CuZn<sub>2</sub>AlTe<sub>4</sub> [I-42m, no. 121] by DFT-PBEsol (remark: doubtful) → static ε<sub>r</sub> 12